r²SCAN gives Nb2AuC in R-3m (under biaxial strain of +1.5% in the (10-10) plane, other dimensions fixed) (remark: without LO-TO splitting) a top optical phonon of 627 cm-1.
SevenNet-0 (machine-learned potential) gives La2Ni8AlSi in Immm (remark: without LO-TO splitting) a top optical phonon of 359 cm-1.
PBEsol gives VRh in Pm-3m (remark: without LO-TO splitting) a top optical phonon of 165 cm-1.
r²SCAN gives Mg2AgGaS4 in I-42m (remark: without LO-TO splitting) a top optical phonon of 356 cm-1.
rigid-ion Morse (force field) predicts that ZnGe4O9 in C2 (remark: doubtful: it relaxed to a cell whose proportions differ from the given one's by over 8%; without LO-TO splitting) has a top optical phonon of 997 cm-1.
HSE06 gives VCo2Zn in P4/mmm (+3% shear deformation between [110] and [001]) (remark: without LO-TO splitting) a top optical phonon of 283 cm-1.
PBEsol predicts that BAl3P2Sb2 in Cm (remark: without LO-TO splitting) has a top optical phonon of 557 cm-1.
CHGNet 0.3.0 (machine-learned potential) gives La6Sb3Se2S in C2/m (-3% uniaxial strain along [010]) (remark: without LO-TO splitting) a top optical phonon of 159 cm-1.
PBEsol gives GaGePb in R-3m (remark: without LO-TO splitting) a top optical phonon of 261 cm-1.
HSE06+D3 predicts that nickel(IV) oxide (NiO2) in P63mc (under biaxial strain of +1.5% in the (0001) plane, other dimensions fixed) (remark: without LO-TO splitting) has a top optical phonon of 700 cm-1.
PBEsol predicts that LiPbAs in P4/nmm (remark: without LO-TO splitting) has a top optical phonon of 322 cm-1.
HSE06 predicts that V2CSb in P63/mmc (remark: without LO-TO splitting) has a top optical phonon of 671 cm-1.
PET-OMat-S (machine-learned potential) predicts that MoGe2C3 in P3m1 (remark: without LO-TO splitting) has a top optical phonon of 669 cm-1.
PBEsol predicts that K2BaMo2O8 in R-3m (remark: without LO-TO splitting) has a top optical phonon of 907 cm-1.
PBEsol gives MgCu2SiSeTe3 in Cm (remark: without LO-TO splitting) a top optical phonon of 366 cm-1.
r²SCAN gives NiCu2 in P-3m1 (uniaxially strained by +0.75% along [11-20]) (remark: without LO-TO splitting) a top optical phonon of 262 cm-1.
r2SCAN+D3(BJ)-ATM gives ordered In0.25Al0.75P0.25As0.75 in Pmm2 (uniaxially strained by -1% along [010]) (remark: without LO-TO splitting) a top optical phonon of 428 cm-1.
SevenNet-0 (machine-learned potential) predicts that Ga7AlN5As3 in P3m1 (under biaxial strain of -4.5% in the (0001) plane, other dimensions fixed) (remark: without LO-TO splitting) has a top optical phonon of 531 cm-1.
r²SCAN predicts that InGa2As3 in P63mc (remark: without LO-TO splitting) has a top optical phonon of 275 cm-1.
PBEsol predicts that CuGeBi in P3m1 (remark: without LO-TO splitting) has a top optical phonon of 217 cm-1.
r²SCAN gives LaPdMgGa2 in F222 (remark: without LO-TO splitting) a top optical phonon of 272 cm-1.
r²SCAN predicts that HfSiCSn in P3m1 (remark: without LO-TO splitting) has a top optical phonon of 868 cm-1.
EAM (force field) gives β1-Cu3Al in Fm-3m (remark: without LO-TO splitting) a top optical phonon of 267 cm-1.
PBEsol predicts that MoW2N6 in C222 (remark: without LO-TO splitting) has a top optical phonon of 1171 cm-1.